Calculated properties

1. wurtzite GaN (P63mc), Mo on Ga's site, charge +1, spin 1, about C3v symmetry, nucleus: Mo with 4 N at 1.97 to 2.02 Å, part of the defect and with the most spin: r2SCAN on HSE06 geometries (remark: not checked against measurements) ⁹⁵Mo quadrupolar coupling constant C_Q -0.65 MHz
2. (0001) face of ruthenium with 25% of its hcp hollows filled by oxygen in a 2×2 superstructure, Cl atom (in Cl4W; bonded to W, and to 2 Ru of the surface; Cl-W 2.57 Å, Cl-surface Ru 2.51 to 2.62 Å) of reacted WCl6 (split into Cl4W (on O and Ru) and 2 × Cl (on Ru)), areal coverage of 0.99 per square nanometer: RPBE ΔSCF on r2SCAN+rVV10 geometries (remark: its lab check passed, but had no case like this; other products may be lower) Cl 2p3/2 binding energy (referenced to the Fermi level, calibrated to one measured line) 198.99 eV
3. reaction Ni(iPr-amd)2* → Ni(iPr-amd)* + iPr-amd* on Ni/Si-terminated NiSi(111) precovered with 3.9 I per nm², 1.54 nm² cell, iPr-amd: N,N'-diisopropylacetamidinate: optB88-vdW//rev-vdW-DF2 (remark: the same calculation in rev-vdW-DF2 missed its lab check on clean surfaces' barriers; the surface itself rearranges; the layer rearranges into a higher form than its reference, and a lower one may exist; close to its periodic image, so may depend on the cell's size; the path may rise further; a lower path may have been missed; getting through the layer probably has a higher barrier; only an estimate, as no saddle converged) E_TS − E_IS, with the adsorbed reactant as initial state 0.42 eV, TS energy vs. gas-phase reactant -1.38 eV
4. cubic Sc2O3 (Ia-3), Al on Sc's site next to F on O's site, charge +1, C1 symmetry: r2SCAN shortest Al–O bond length at the defect 1.857 angstrom, average distance between the defect F atom and 2 neighboring Sc atoms 2.206 angstrom, net integrated spin magnetization 0 μB
5. Ga vacancy with added H near the interface of Al2O3 on GaN(0001), 0.8 Å deep in GaN, interface 1, Ga-face (0001) GaN/Al2O3: HISS (remark: one site in one model; the defect moves or rebonds away from this site; includes a wider rearrangement of the stack; not checked against measurements) binding energy with respect to atomic H (positive = exothermic binding), q = +4 → +4 4.51 eV, binding energy with respect to atomic H (positive = exothermic binding), q = +3 → +3 4.14 eV, binding energy with respect to atomic H (positive = exothermic binding), q = +2 → +2 4.51 eV, binding energy with respect to atomic H (positive = exothermic binding), q = +1 → +1 3.60 eV, energy gain upon attaching an isolated hydrogen atom with the electron chemical potential at the VBM of GaN 4.51 eV
6. transition state for F penetration into the Si-terminated ZrSi2(021) surface, axes c < a < b, the most weakly bound atom of an adsorbed layer of 4.9 F atoms/nm² (3 per cell), with the others left on the surface, between its most stable site up to 2.58 Å deep and that 2.58 to 5.16 Å deep: rev-vdW-DF2 (remark: the saddle leads to a state with another adatom moved) ν_⊥(F) (lower of two modes perpendicular to the path, fixed host) 196 cm^-1, F vibrational frequency (higher of two transverse modes, frozen lattice) 445 cm^-1
7. W(110) (clean surface), C atom (in C4H10AlO; bonded to 3 H and C; one of 2 alike) of the adsorbed product of the step AlMe2(OiPr) → AlMe(OiPr)* + Me*, areal coverage of 0.88 per square nanometer: r2SCAN ΔSCF on r2SCAN+rVV10 geometries (remark: not checked against measurements; the product may have lower forms) core-level C 1s binding-energy shift (relative to C bonded to 3 H and C in gaseous AlMe2(OiPr), after adding the adsorbate-free surface's work function) -0.42 eV, initial-state part of the C 1s shift (relative to C bonded to 3 H and C in gaseous AlMe2(OiPr), after adding the adsorbate-free surface's work function) 1.47 eV, final-state (screening) part of the C 1s shift (relative to C bonded to 3 H and C in gaseous AlMe2(OiPr), after adding the adsorbate-free surface's work function) -1.89 eV
8. amorphous In-Ga-O with In:Ga = 1:1, O atom (bonded to 3 Ga; 3.08 Å from the defect) at an O vacancy holding one H (charge -1; as H on metal; the missing O was bonded to 3 In and 1 Ga; nearest metals Ga at 1.5 Å, In at 2.4 Å, In at 2.4 Å, In at 2.5 Å and Ga at 3.6 Å): HSE06 on r2SCAN geometries (remark: such values missed their lab check; a learned potential made the glass; it may ionize in a larger cell; metals trap two of the electrons, and in HSE06 such forms are almost never as stable as charge +1) ¹⁷O quadrupolar coupling constant C_Q 7.16 MHz
9. clean InP(110) slab, reaction AsH2C(CH3)3(g) → AsHC(CH3)3* + H* (dissociative adsorption; AsHC(CH3)3 goes to the In atom and H to the P atom) at two top atoms that face each other across a trough (bare In and bare P), in-plane supercell area of 1.47 nm²: HSE06-D3(BJ)//r2SCAN+rVV10 (remark: not checked against measurements) reactant E_ad (negative for exothermic adsorption) -1.23 eV, reaction energy ΔE (separated reactants → product) -1.03 eV
10. tantalum nitride (P-6m2), K substituting for Ta, rich limits from the elemental reference phases or the onset of spontaneous vacancy formation, neglecting secondary compound phases: RPBE on r2SCAN geometries (remark: not checked against measurements; a structure wasn't relaxed in its final electronic state) heat of solution of bulk potassium at the Ta-rich limit 6.96 eV, heat of solution of bulk potassium at the N-rich limit 5.07 eV
11. ZrN(100), initially unterminated, after 4.8 N/nm² were exchanged for 3 Cl each, removal of one surface atom as ZrCl4(g), surface area of 0.84 nm² per cell: RPBE//r2SCAN+rVV10 (remark: not checked against measurements; a rebuilt layer, which a real surface needn't reach; an upper bound) minimum removal energy over the sites sampled, any ligands coming from the surface -0.55 eV
12. boron nitride (F-43m), Be substituting for B paired with Mg substituting for B, charge -1, spin 1/2, about Cs symmetry, nucleus: N with 2 B at 1.49 Å, 1 Be at 1.64 Å and 1 Mg at 1.85 Å, with the most spin: HSE06 isotropic hyperfine parameter A_iso of ¹⁴N 30.4 MHz, axial part b of the ¹⁴N hyperfine interaction (A∥ = a_iso + 2b) 31.0 MHz, ¹⁴N nuclear quadrupole coupling constant 3.07 MHz, asymmetry parameter of the electric-field-gradient (EFG) tensor 0.82, local spin population from Voronoi analysis 0.556 electrons, s-orbital spin population in the atom's PAW sphere 0.018 electrons
13. amorphous Ga-Zn-O with Ga:Zn = 1:2, O atom (bonded to 1 Ga and 3 Zn; to 1 Ga and 2 Zn without the defect; 2.96 Å from the defect) at interstitial H (charge -1; as H on metal; nearest metals Zn at 1.6 Å, Zn at 1.7 Å, Zn at 2.9 Å, Zn at 3.1 Å and Ga at 3.2 Å): r2SCAN (remark: not checked against measurements; a learned potential made the glass; usually not the lowest form at this charge; without the cell's charged background, about 0.2 eV higher per unit of positive charge; with the core hole its sign may differ) initial-state oxygen 1s core-electron binding energy minus its mean value in the film without defects 0.19 eV, initial-state contribution to the O 1s binding energy shift, referenced to the same atom with no defect present -0.02 eV
14. monoclinic gallium oxide, Be substituting for Ga paired with F substituting for O, charge +1, spin 1/2, on the Ga site with 4 O at a mean 1.84 Å and the O site with 3 Ga at a mean 1.91 Å, about C1 symmetry, nucleus: Ga with 4 O at 1.83 to 1.87 Å, 3.25 Å from the atom with the most spin: r2SCAN on HSE06 geometries ⁶⁹Ga quadrupolar coupling constant C_Q 20.1 MHz, local spin population from Voronoi analysis -0.003 electrons
15. SiH2I2 adsorbed on Si-terminated MnP-type RhSi(011) (axes b < a < c) precovered with 4.4 CH2CHCH2 per nm², in-plane cell area 1.58 nm²: RPBE//rev-vdW-DF2 (remark: the same calculation in rev-vdW-DF2 missed its lab check on clean surfaces) adsorption energy ΔE_ads (exothermic negative) 0.25 eV
16. Al/P co-substituted anatase TiO2 with 1 Al and 1 P on the Ti sublattice per 16 f.u., most stable arrangement identified, P1 cell fully relaxed at 0 GPa, ideal anatase axis convention with a ≤ b: PBEsol (remark: not checked against measurements; includes local shifts around the defects) average polar displacement of Ti along a 0.017 angstrom, average polar shift of Ti in the c direction 0.009 angstrom
17. surface step Al(CH3)3(ads) → Al(CH3)2(ads) + CH3(ads) on Al/Co-terminated CoAl(110) with a preadsorbed CO coverage of 6.6 nm⁻², in-plane cell area 0.91 nm²: harmonic transition-state theory on optB88-vdW//rev-vdW-DF2 (remark: the same calculation in rev-vdW-DF2 missed its lab check on clean surfaces' barriers; the layer rearranges into a higher form than its reference, and a lower one may exist; no saddle, as the path falls straight to the products; DFT didn't follow the whole path) log10(k_rev/s⁻¹) at 300 °C, per site at unit coverages 2.6, log10 of the reactive sticking coefficient at 300 °C, neglecting site blocking by the layer -1.8
18. lone iron adatom on monolayer MoSe2: transition-state theory on PBEsol with r2SCAN+rVV10's prefactor (remark: the same calculation in r2SCAN+rVV10 missed its lab check on barriers) per-path rate constant for hopping in the lowest-barrier direction at 25 °C 0.0036 s⁻¹, per-path rate constant for hopping in the lowest-barrier direction at 100 °C 5.2 s⁻¹, per-path rate constant for hopping in the lowest-barrier direction at 250 °C 20000 s⁻¹, per-path rate constant for hopping in the lowest-barrier direction at 400 °C 2e+06 s⁻¹
19. perovskite CaTiO3:Y,Al (2 Y_Ca + 2 Al_Ti per 8 f.u.), SQS, no configurational averaging, zero stress, space group: P1, pseudocubic axes: a ≤ b ≤ c: LDA (remark: the same calculation in r2SCAN+rVV10 missed its lab check; the perovskite cell's tilts and polarity may come from its cation order; the cell is polar, so this may be a frozen ferroelectric's response) relative contribution of the soft mode to the lattice dielectric constant along b 0.21
20. α-cristobalite SiO2(101) slab bearing 4.9 single silanols (≡Si-OH) per square nanometer of surface, band of the wag of OH2 bonded to Mg (mixed with the rock of OH2 bonded to Mg; skeletal bend at Si bonded to four O; one mode per cell) at the reacting site before the step Mg-O-H* + HfCl4 → Mg-O-HfCl3* + HCl (earlier: MgCp2 binds at O-H and loses Cp as CpH, then H2O replaces the grafted group's Cp with OH, releasing CpH), in-plane cell area of 1.6 nm²: r2SCAN+rVV10 (remark: not checked against measurements; other bonds also changed, which the equation doesn't show) IR intensity per cell with the field normal to the surface 24 km/mol
21. anatase TiO2(001), initially without adsorbates, modified by swapping 10.9 O per square nanometre for 2 F apiece, surface area of 1.28 nm² per cell: rev-vdW-DF2//r2SCAN+rVV10 (remark: a rebuilt layer, which a real surface needn't reach; the starting surface has a lower form) change in vacuum level on surface modification, aligned to the potential in the slab interior 2.08 eV
22. amorphous phase of GeSe, reaction Ge-Se + CH3OH → Ge-OCH3 + H-Se of one molecule with one Ge-Se bond, at one 2.41 Å bond picked for a low transition state and for a low product, with the attacked Ge bonded to 1 Se and 3 Ge, and the leaving Se to 2 Ge at an angle of 113° to the bond: transition-state theory on r2SCAN+rVV10 (remark: not checked against measurements; a learned potential made the glass; may be several orders of magnitude too high; the attacked bond doesn't fully break; no tunnelling or back reaction) log10 rate coefficient (s⁻¹, molecule already at the bond, 25 °C) -12.6, decadic logarithm of the rate in s⁻¹, normalised per bond, with the dissolved molecules in equilibrium with 1 bar of gas at 25 °C -12.6
23. osmium monosilicide (Pm-3m), unsupported (110) film with a thickness of 0.62 nm, made, thickness of 3 atomic planes: r2SCAN (remark: not checked against measurements) E − E_bulk per atom at 0 K 0.494 eV atom⁻¹, excess energy per unit nominal surface area at 0 K 1.94 J/m^2
24. unmodified copper (110), ordered monolayer of the amine C6H7N (R-NH2 → RNH2*, R = phenyl), 4.46 × 10¹⁴ molecules/cm², 2 per cell: optB88-vdW on rev-vdW-DF2 geometries (remark: this kind of calculation missed its lab check; such changes were mostly too negative; noisy by about 0.05 eV; a thicker slab binds a little more weakly) WF shift vs. uncoated substrate -1.72 eV
25. amorphous Ga-Zn oxide (Ga:Zn = 2:1), O atom (of a hydroxyl; neighbours Ga at 1.88 Å (which has 4 O), Ga at 1.89 Å (4 O); H at 0.998 Å; 1.0 Å from the defect) at an O vacancy holding two H (charge +2; as one H on metal and a hydroxyl; the missing O was bonded to 2 Ga and 2 Zn; nearest metals Ga at 1.9 Å, Zn at 1.9 Å, Ga at 2.4 Å, Zn at 2.5 Å and Zn at 3.3 Å): r2SCAN ΔSCF (remark: a learned potential made the glass; without the cell's charged background, about 0.2 eV higher per unit of positive charge) O 1s chemical shift in binding energy, referenced to the average of all O sites in the defect-free film 1.79 eV
26. zinc oxide (P63mc), Na replacing Zn at an edge-type threading dislocation with an a-type Burgers vector, Burgers vector 1/3⟨11-20⟩, line along [0001], glide plane (1-100), core structure: 8 ring, one defect per 10.4 Å of line: r2SCAN shortest bond length of Na at the dislocation core in the -1 charge state 2.33 angstrom, Loewdin partial charge of the sodium atom at the dislocation core, for overall defect charge -1 0.68 e, separation between the most favourable binding site and the centre of the dislocation core in charge state -1 2.1 angstrom, excess Voronoi cell volume in the defect-free core at its preferred segregation site (charge state -1) 3.1 %
27. Si–N bond cleavage in the silicon nitride cluster model Si(NH2)(OH)2-NH2 by F⁻ with NH4⁺ in aqueous solution, with 3 extra water molecules treated explicitly, 1 mol L⁻¹ preassembled etchant, via an associative pathway: DLPNO-CCSD(T)/CBS//B3LYP-D4 plus ωB97M-V/SMD solvation (remark: this method missed its lab check; the change with temperature is unreliable; ωB97M-V's Si-N barriers are far below those from measured etch rates) log10 of the pseudo-first-order Eyring rate constant per bond in s⁻¹ at 80 °C and 1 mol/L preassociated etchant 4.4
28. monoclinic hafnium oxide, La substituting for Hf paired with Y substituting for Hf, charge -1, spin 1/2, about C1 symmetry, nucleus: Hf with 7 O at 2.04 to 2.22 Å, 3.0 Å from the atom with the most spin: PBEsol on HSE06 geometries (remark: this charge is never the stable one; the isotropic part lacks core polarization) A_iso(¹⁷⁷Hf) -6.02 MHz, ¹⁷⁷Hf anisotropic hyperfine parameter b (A∥ = a + 2b) -0.29 MHz
29. hafnium silicate (I41/amd), La substituting for Hf paired with La substituting for Hf, charge -1, spin 1/2, about C2h symmetry, nucleus: O with 1 Si at 1.61 Å and 2 La at 2.33 to 2.38 Å, with the most spin, mean of 2 alike: PBEsol on HSE06 geometries (remark: the sign means little, as η is near 1) ¹⁷O quadrupole coupling constant -2.65 MHz
30. corundum (alumina), Hf substituting for Al paired with Hf substituting for Al, charge -1, spin 1/2, about Ci symmetry, nucleus: O with 3 Al at 1.83 to 1.97 Å and 1 Hf at 2.07 Å, 2.07 Å from the atom with the most spin, mean of 2 alike: DD-PBE0 on HSE06 geometries ¹⁷O Fermi contact term -1.51 MHz, electron–nuclear dipolar coupling constant T for ¹⁷O (A∥ = A_iso + 2T) -3.12 MHz, ¹⁷O quadrupole coupling constant 2.66 MHz, local spin population from Voronoi analysis 0.040 electrons
31. Hhfac adsorbed on Rh(100), Hhfac: hexafluoroacetylacetone (enol): rev-vdW-DF2 ΔZPVE on adsorption -0.04 eV, net Bader charge of the adsorbate -0.78 e, work-function difference between the surface with and without the adsorbate, one adsorbate per 1.82 nm² 0.15 eV, largest harmonic frequency of the adsorbed species 3085 cm^-1
32. RuAl (Pm-3m), K on Ru's site: RPBE on r2SCAN geometries (remark: not checked against measurements; may not be converged with the cell's size) defect formation energy of dissolved K, chemical potentials fixed by bulk K and bulk Ru 5.59 eV